We ran DFT (r2SCAN) on the (31-1) surface of YMoN2 (space group C2/m) and found that its surface energy is 1.1 J/m².
When Sc4CoZn3(104) surface (space group P4/mmm, No. 123) is calculated with DFT (r2SCAN), the surface energy is 1.5 J/m².
When the (011) surface of Cu2NiO3 (space group Pmmn) is calculated with r2SCAN+U (remark: may be polar), the surface energy is 0.9 J/m².
When the (110) surface of ZnAl2Te4 (space group I-4) is calculated with DFT (r2SCAN) (remark: may be polar), the surface energy is 0.5 J/m².
When HfNb5C4(100) surface (space group C2/m, No. 12) is calculated with DFT (r2SCAN), the surface energy is 2.3 J/m².
When AlCl3(11-2) surface (space group C2/m, No. 12) is calculated with r2SCAN+rVV10, the surface energy is 0.2 J/m².
When the (110) surface of RbMnO2 (space group P-1) is calculated with DFT (r2SCAN), the surface energy is 0.4 J/m².
When NaAg4Ga2(111) surface (space group P4_2/mnm, No. 136) is calculated with DFT (r2SCAN), the surface energy is 0.8 J/m².
We ran DFT (r2SCAN) on Mg3HgO4(010) surface (space group Cm, No. 8) and found that its surface energy is 1.1 J/m².
We ran r2SCAN+rVV10 on Sc2BiSe(20-21) surface (space group P-6m2, No. 187) and found that its surface energy is 1.0 J/m².
When Li2ZnGeO4(011) surface (space group Pc, No. 7) is calculated with DFT (r2SCAN) (remark: may be polar), the surface energy is 1.0 J/m².
When the (021) surface of Tl3BSe2S (space group P21/m) is calculated with r2SCAN+rVV10, the surface energy is 0.3 J/m².
When ZrN(10-10) surface (space group P6_3/mmc, No. 194) is calculated with DFT (r2SCAN), the surface energy is 2.1 J/m².
When CdGa4As4S(11-26) surface (space group R3m, No. 160) is calculated with r2SCAN+rVV10 (remark: may be polar), the surface energy is 1.0 J/m².
When CdBeSi2N4(102) surface (space group I-4, No. 82) is calculated with DFT (r2SCAN), the surface energy is 1.9 J/m².
We ran r2SCAN+rVV10 on InGa3Se4(0001) surface (space group P6_3mc, No. 186) and found that its surface energy is 0.1 J/m².
We ran DFT (r2SCAN) on Föppl-structure Li2O2(20-21) surface (remark: may be polar) and found that its surface energy is 1.0 J/m².
When Rb4NaNb5O15(001) surface (space group Pm, No. 6) is calculated with DFT (r2SCAN) (remark: may be polar), the surface energy is 1.1 J/m².
When the (511) surface of AgSe2 (space group Pa-3) is calculated with r2SCAN+rVV10 (remark: perhaps lowered by a distortion), the surface energy is 0.6 J/m².
We ran DFT (r2SCAN) on Sc3GaO(111) surface (space group Pm-3m, No. 221) and found that its surface energy is 1.4 J/m².
When BiMnO3(001) surface (space group Pnma, No. 62) is calculated with r2SCAN+rVV10, the surface energy is 1.0 J/m².
We ran DFT (r2SCAN) on the (331) surface of LiAlSi (space group F-43m) (remark: may be polar) and found that its surface energy is 1.0 J/m².
When Sr3CaN2Cl2(31-1) surface (space group Cm, No. 8) is calculated with DFT (r2SCAN), the surface energy is 0.5 J/m².
When CdPbGeAsP(110) surface (space group P1, No. 1) is calculated with DFT (r2SCAN), the surface energy is 0.5 J/m².
We ran DFT (r2SCAN) on the (11-20) surface of ZnAlPSe (space group R3m) and found that its surface energy is 0.7 J/m².
When SrAu2O4(123) surface (space group I4_1/a, No. 88) is calculated with DFT (r2SCAN) (remark: may be polar), the surface energy is 1.6 J/m².
We ran DFT (r2SCAN) on L12-ordered Cu3Ag(110) surface and found that its surface energy is 1.5 J/m².
When Y3Mg2Os(001) surface (space group Cmmm, No. 65) is calculated with DFT (r2SCAN), the surface energy is 0.8 J/m².
We ran DFT (r2SCAN) on In3GaP4(100) surface (space group P-43m, No. 215) and found that its surface energy is 1.0 J/m².
When the (110) surface of Fe7Al (space group Im-3m) is calculated with DFT (r2SCAN), the surface energy is 2.4 J/m².
When Y3Ni4Zn2(100) surface (space group Amm2, No. 38) (no spin) is calculated with r2SCAN+rVV10 (remark: perhaps lowered by a distortion), the surface energy is 1.6 J/m².
We ran DFT (r2SCAN) on MnCoGa2(102) surface (space group P4/mmm, No. 123) and found that its surface energy is 1.3 J/m².